Computed values

Within DFT-HSE06, a Si vacancy near the interface of SiO2 on relaxed Si0.25Ge0.75(001) (2.4 Å into the Si0.25Ge0.75 from interface 1, at a site bonded to 2 Ge + 2 Si) (remark: one site in one model; includes a wider rearrangement of the stack; not converged with the cell's size; this method missed its lab check) is found to have a transition level above valence band of Si0.25Ge0.75 (-1/-2) of 0.52 eV, a transition level below conduction band of Si0.25Ge0.75 (-1/-2) of 0.31 eV, a transition level above valence band of amorphous SiO2 (-1/-2) of 4.87 eV and a transition level below conduction band of amorphous SiO2 (-1/-2) of 2.60 eV.